Calculated properties

formula & symmetry & theory & N(E_F) with SOC [per eV per atom] & E_coh with spin-orbit coupling [eV/atom] \\
\hline
intermetallic Y2NiPt & Amm2, #38 & r2SCAN & 0.73 & 5.32 \\